According to DFT-HSE06, SnSb₂TeSe₃ (P1, triclinic) has a computed band gap of 0.3 eV.
According to HSEsol, Mo₂WNb₂S₁₀ (Cm, monoclinic) has a computed band gap of 0.0 eV.
According to r2SCAN+SOC, Ta₂TiSi₂ (P4/mbm, tetragonal) has a computed band gap of 0.0 eV.
According to HISS, a (010) film of IrRhAl4 (about 7 Å thick (on the ordered crystal's own axes), with Ni for the outermost Al) has a computed band gap of 0.0 eV.